Calculated properties

LiBaNb₂O₆ in P4/mmm by MS0 => atomic volume 13.0 Å³ per atom
WSnF₅ in C2/c by DFT-PBEsol => atomic volume 15.1 Å³ per atom
TbTi₂Ga₄ in I4/mmm by DFT-PBEsol => atomic volume 17.1 Å³ per atom
MnCo₂ in Cmcm by DFT (r2SCAN) => atomic volume 10.0 Å³ per atom
FrLi₂AgS₂ in C2/m by hybrid DFT (HSE06) => atomic volume 33.9 Å³ per atom
MgCd₂Se₂Te in P3m1 by DFT-PBEsol => atomic volume 29.4 Å³ per atom
LaMnAl3 in Pm-3m by WC => atomic volume 19.4 Å³ per atom
SrAuAs in I41md by DFT-PBEsol => atomic volume 24.4 Å³ per atom
Cd₄SeSPo₂ in I4̄ by DFT (r2SCAN) => atomic volume 32.2 Å³ per atom
LaB₈ in P6/mmm by optPBE-vdW => atomic volume 15.4 Å³ per atom
HfNi₃ in Pmmn by DFT-PBEsol => atomic volume 12.6 Å³ per atom
Li₂GeS₃ in Imm2 by PET-MAD-S 1.6 (machine-learned potential) => atomic volume 20.2 Å³ per atom
Y₆Al₂O in Fm3̄m by MACE-MPA-0 (machine-learned potential) => atomic volume 24.8 Å³ per atom
In₃Bi₃Te₅Se in Cm by DFT (r2SCAN) => atomic volume 34.7 Å³ per atom
BaNiF₆ in R3̄m by DFT (r2SCAN) => atomic volume 13.5 Å³ per atom
CsCdBiBr6 in P312 by DFT-PBEsol => atomic volume 40.5 Å³ per atom
Sc₂Al₄As₅Se in C2 by DFT (r2SCAN) => atomic volume 19.3 Å³ per atom
ScHfZn₂ in Fm3̄m by PET-OMAD-S (machine-learned potential) => atomic volume 17.6 Å³ per atom
Ni₃AuSn₂Sb in P1 by DFT-PBEsol => atomic volume 17.0 Å³ per atom
La3YPtCu3 in Pmm2 by DFT (r2SCAN) => atomic volume 24.3 Å³ per atom
YAgTe₂ in P4̄2₁m by DFT-PBEsol => atomic volume 28.0 Å³ per atom
W₂Mn₄GeSi in P4/mmm by r2SCAN+rVV10 => atomic volume 12.2 Å³ per atom
TiV₃O₈ in Immm by DFT (r2SCAN) => atomic volume 9.9 Å³ per atom
MgTi₂CuZn₂CdSi₂ in Amm2 by PET-MAD-S 1.6 (machine-learned potential) => atomic volume 15.7 Å³ per atom